When the GaN–Nb0.8Hf0.2O2.06N0.23 interface is calculated with r²SCAN with hybrid band edges (remark: a learned potential made the glass; this method failed a lab check: barrier for electrons), the electron barrier is 0.46 eV. We ran r²SCAN with HSE06 band edges on a film of LaZn on AlGaN2(000-1) (remark: this method failed its lab check) and found that its electron barrier is 2.27 eV and its hole barrier is 1.91 eV. When a film of CaGe on β-Ga2O3(001) is calculated with r²SCAN with HSE06 band edges (remark: this method failed its lab check), the electron barrier is -0.14 eV and the hole barrier is 4.33 eV. When a film of IrGe on Ge(110) is calculated with r²SCAN with HSE06 band edges, the electron barrier is 0.70 eV and the hole barrier is -0.04 eV. We ran r²SCAN+rVV10 with HSE06 band edges on NiMnSb(111)/WS2(0001) (remark: this method failed a lab check: a barrier's change between two metals on one substrate) and found that its electron barrier is 0.53 eV and its hole barrier is 0.97 eV. When a film of PdSn4 on SiGe(110) is calculated with r²SCAN with HSE06 band edges (remark: this method failed its lab check), the electron barrier is 0.82 eV and the hole barrier is 0.21 eV. When the 1L SnO/RuAl(110) interface is calculated with r²SCAN+rVV10 with HSE06 band edges (remark: the sheet didn't stay whole; this method failed a lab check: a barrier's change between two contacts, against spectra), the electron barrier is 1.987 eV and the hole barrier is 2.002 eV. When a film of Lu on ZnSe(001) is calculated with r²SCAN with HSE06 band edges (remark: this method failed a lab check: a barrier's change between two contacts on one III–V crystal; this method failed a lab check: a barrier's change between two nitrides or other such compounds on Si or Ge), the electron barrier is 0.66 eV and the hole barrier is 1.63 eV. We ran r²SCAN+rVV10 with HSE06 band edges on monolayer arsenene on ZrSiSe (remark: this method failed a lab check: a barrier's change between two contacts, against spectra) and found that its electron barrier is 1.359 eV and its hole barrier is 0.746 eV. We ran r²SCAN with HSE06 band edges on a film of TiNi on AlGaN2(0001) (remark: this method failed its lab check) and found that its electron barrier is 1.04 eV and its hole barrier is 3.15 eV. When a film of ZrNi on β-Ga2O3(100) is calculated with r²SCAN with HSE06 band edges (remark: this method failed its lab check), the electron barrier is 0.27 eV and the hole barrier is 3.92 eV. When Er on 6H-SiC(000-1) is calculated with r²SCAN with HSE06 band edges (remark: this method failed its lab check; 4f levels left out), the electron barrier is 1.93 eV and the hole barrier is 0.98 eV. Measurements on Er on SiC (6H) find a Schottky barrier for electrons of 1.2 eV (single crystal, (0001) face, 298 K, n-type, Si-face, XPS). We ran r²SCAN+rVV10 with HSE06 band edges on Nb(110) on MgF2(101) (rutile structure) and found that its electron barrier is 2.63 eV. When Fm-3m Au(111) on P-3m1 CaMg2N2(0001) is calculated with r²SCAN+rVV10 with HSE06 band edges (remark: this method failed a lab check: a barrier's change between two metals on one substrate), the electron barrier is 2.74 eV and the hole barrier is 0.57 eV. We ran r²SCAN with HSE06 band edges on a film of PdCu3 on Si(111) (remark: this method failed its lab check) and found that its electron barrier is 0.66 eV and its hole barrier is 0.46 eV. We ran r²SCAN with hybrid band edges on amorphous Al0.8Y0.2O1.29N0.14 on AlGaAs2 (remark: a learned potential made the glass; this method failed its lab check) and found that its electron barrier is 1.292 eV and its hole barrier is 3.066 eV. When a film of Pd5In3 on GaAs(001) is calculated with r²SCAN with HSE06 band edges (remark: this method failed its lab check), the electron barrier is 0.65 eV and the hole barrier is 0.57 eV. When amorphous Al2O3 on InGaSb2 is calculated with r²SCAN with hybrid band edges (remark: a learned potential made the glass; this method failed its lab check), the electron barrier is 3.011 eV and the hole barrier is 4.119 eV. We ran r²SCAN with HSE06 band edges on a film of ZrMo2 on GaN(0001) (remark: this method failed its lab check) and found that its electron barrier is 2.04 eV and its hole barrier is 1.11 eV. When a film of PdIn on BAs(001) is calculated with r²SCAN with HSE06 band edges (remark: this method failed a lab check: a barrier's change between two contacts on one III–V crystal; this method failed a lab check: a barrier's change between two nitrides or other such compounds on Si or Ge), the electron barrier is 1.38 eV and the hole barrier is 0.38 eV. When NiAl(110)/ScNiSb(110) is calculated with r²SCAN+rVV10 with HSE06 band edges (remark: this method failed a lab check: a barrier's change between two metals on one substrate), the electron barrier is 0.20 eV and the hole barrier is 0.16 eV. We ran r²SCAN+rVV10 with HSE06 band edges on Pt3Sn(111) on CdF2(111) (fluorite structure) and found that its electron barrier is 0.93 eV. When a film of AuIn2 on Ge(001) is calculated with r²SCAN with HSE06 band edges (remark: this method failed its lab check), the electron barrier is 0.70 eV and the hole barrier is -0.05 eV. We ran r²SCAN+rVV10 with HSE06 band edges on hexagonal NbN(10-10)/FeSi(100) (remark: this method failed a lab check: a barrier's change between two metals on one substrate) and found that its electron barrier is 0.80 eV and its hole barrier is 0.66 eV. When a film of NbPtSi on c-BN(001) is calculated with r²SCAN with HSE06 band edges (remark: this method failed its lab check), the electron barrier is 3.16 eV and the hole barrier is 2.62 eV. We ran r²SCAN+rVV10 with HSE06 band edges on Rh(001) on BaO-terminated BaSnO3(001) (cubic perovskite structure) and found that its electron barrier is -0.15 eV. We ran r²SCAN+rVV10 with HSE06 band edges on R-3m Bi(01-12) on P21/c ZrO2(11-1) (remark: this method failed a lab check: a barrier's change between two metals on one substrate) and found that its electron barrier is 1.44 eV and its hole barrier is 3.77 eV. We ran r²SCAN+rVV10 with HSE06 band edges on Al(111) on CeO2(110) (fluorite structure) and found that its electron barrier is 0.60 eV. As measured, Al on CeO2 has a Schottky barrier for electrons of 0.62 eV (film, from 400-500 K data, MOS capacitor on p-Si, Schottky emission J-E). We ran r²SCAN on Sb substituting for Si at the C49-TiSi2(021)/Si(110) interface (1.19·10¹⁴ at./cm²) (remark: an idealized interface; this method failed its lab check) and found that its electron barrier is 0.28 eV and its hole barrier is 0.50 eV. When a film of Mo on CdS(10-10) is calculated with r²SCAN with HSE06 band edges (remark: this method failed a lab check: a barrier's change between two contacts on one III–V crystal; this method failed a lab check: a barrier's change between two nitrides or other such compounds on Si or Ge), the electron barrier is 0.03 eV and the hole barrier is 2.14 eV. When Ru2Si on Si(001), with segregated Hf is calculated with r²SCAN with HSE06 band edges (remark: this method failed its lab check), the electron barrier is 0.49 eV and the hole barrier is 0.63 eV. When a film of LaIr5 on AlGaN2(0001) is calculated with r²SCAN with HSE06 band edges (remark: this method failed its lab check), the electron barrier is 2.12 eV and the hole barrier is 2.06 eV.